{"compound": "In1 P1", "system": "Ga_{In}, neutral", "method": "r2SCAN + T-matrix and Boltzmann transport", "remark": "this method missed its lab check", "defect concentration for a 10% reduction in lattice thermal conductivity at 300 K [per cm³]": 1.3e+19, "defect concentration for a 50% reduction in lattice thermal conductivity at 300 K [per cm³]": 1.9e+20}
{"compound": "Al1 N1", "system": "W_{Al}, charge +3, no free-carrier scattering, averaged over directions", "method": "r2SCAN + T-matrix and Boltzmann transport", "remark": "this method missed its lab check on dopants that give free carriers; the defect's scattering is probably a little low", "defect concentration for a 10% reduction in lattice thermal conductivity at 300 K [per cm³]": 1.4e+18, "defect concentration for a 50% reduction in lattice thermal conductivity at 300 K [per cm³]": 2.4e+19}
{"compound": "3C-SiC", "space_group": "F-43m", "system": "interstitial B, charge +1, no free-carrier scattering", "method": "r2SCAN + T-matrix and Boltzmann transport", "remark": "this method missed its lab check on dopants that give free carriers; the defect's scattering is probably a little low; may not be converged in the phonon mesh", "defect concentration for a 10% reduction in lattice thermal conductivity at 300 K [per cm³]": 9.1e+18, "defect concentration for a 50% reduction in lattice thermal conductivity at 300 K [per cm³]": 2e+20}
{"compound": "bixbyite In2O3", "space_group": "Ia-3", "system": "Pd on In's site, S6-symmetric In site, charge +1, no free-carrier scattering", "method": "HSE06 (partly with r2SCAN force constants) + T-matrix and Boltzmann transport", "remark": "the same calculation in r2SCAN missed its lab check on dopants that give free carriers; the defect's scattering is probably a little low", "defect concentration for a 10% reduction in lattice thermal conductivity at 300 K [per cm³]": 2.5e+20}
{"compound": "c-BAs", "system": "Al_{i}, charge +1, no free-carrier scattering", "method": "PBEsol (partly with r2SCAN force constants) + T-matrix and Boltzmann transport", "remark": "the same calculation in r2SCAN missed its lab check on dopants that give free carriers; rough, as its electronic state depends on the k-points; the force constants are rough", "defect concentration for a 10% reduction in lattice thermal conductivity at 300 K [per cm³]": 3.5e+17, "defect concentration for a 50% reduction in lattice thermal conductivity at 300 K [per cm³]": 3.9e+18}
{"compound": "Ga1 In1 O4 Zn1", "space_group": "R3m", "system": "Sc_{In}, ordered model, neutral, averaged over directions", "method": "PBEsol (partly with r2SCAN force constants) + T-matrix and Boltzmann transport", "remark": "the same calculation in r2SCAN missed its lab check; the real, disordered material conducts heat much less well", "defect concentration for a 10% reduction in lattice thermal conductivity at 300 K [per cm³]": 2.2e+20}
{"compound": "α-Al2O3", "space_group": "R-3c", "system": "Si on Al's site, charge +1, no free-carrier scattering, averaged over directions", "method": "r2SCAN + T-matrix and Boltzmann transport", "remark": "this method missed its lab check on dopants that give free carriers; the defect's scattering is probably a little low", "defect concentration for a 10% reduction in lattice thermal conductivity at 300 K [per cm³]": 3.3e+20}
{"compound": "β-Ga2O3", "system": "Si_{Ga}, tetrahedral Ga site, charge +1, no free-carrier scattering, averaged over directions", "method": "HSE06 (partly with r2SCAN force constants) + T-matrix and Boltzmann transport", "remark": "the same calculation in r2SCAN missed its lab check on dopants that give free carriers; the defect's scattering is probably a little low", "defect concentration for a 10% reduction in lattice thermal conductivity at 300 K [per cm³]": 9.3e+19}
{"compound": "cubic AlP", "system": "O_{P}, charge -1, O relaxed off the site, no free-carrier scattering", "method": "PBEsol (partly with r2SCAN force constants) + T-matrix and Boltzmann transport", "remark": "the same calculation in r2SCAN missed its lab check on dopants that give free carriers; the defect's scattering is probably a little low", "defect concentration for a 10% reduction in lattice thermal conductivity at 300 K [per cm³]": 8e+18, "defect concentration for a 50% reduction in lattice thermal conductivity at 300 K [per cm³]": 1.1e+20}
{"compound": "As1 Ga1", "system": "Zn_{Ga}, charge -1, no free-carrier scattering", "method": "PBEsol (partly with r2SCAN force constants) + T-matrix and Boltzmann transport", "remark": "the same calculation in r2SCAN missed its lab check on dopants that give free carriers; the defect's scattering is probably a little low; the change in the bonds probably reaches beyond the atoms calculated", "defect concentration for a 10% reduction in lattice thermal conductivity at 300 K [per cm³]": 1.4e+20}
{"compound": "diamond (C)", "system": "In_{C}, charge +1, 2 unpaired electrons, no free-carrier scattering", "method": "r2SCAN + T-matrix and Boltzmann transport", "remark": "this method missed its lab check on dopants that give free carriers; leaves out scattering by the defect's spin or reorientation; rough, as its spin state depends on the k-points", "defect concentration for a 10% reduction in lattice thermal conductivity at 300 K [per cm³]": 7.3e+17, "defect concentration for a 50% reduction in lattice thermal conductivity at 300 K [per cm³]": 1.1e+19}
{"compound": "Al1 As1", "system": "Si_{i}, charge +2, no free-carrier scattering", "method": "PBEsol (partly with r2SCAN force constants) + T-matrix and Boltzmann transport", "remark": "the same calculation in r2SCAN missed its lab check on dopants that give free carriers; the defect's scattering is probably a little low", "defect concentration for a 10% reduction in lattice thermal conductivity at 300 K [per cm³]": 3.4e+18, "defect concentration for a 50% reduction in lattice thermal conductivity at 300 K [per cm³]": 5.2e+19}